DFT (r2SCAN) predicts that a bismuth dopant on a sulfur site in kesterite CZTS (1 out of 16) has an a-axis length of 5.445 Å, a c-axis lattice parameter of 11.00 Å, an average of the 4 shortest interatomic distances from the doping site of 2.658 Å and a relative change in mean atomic volume of 2.831 %.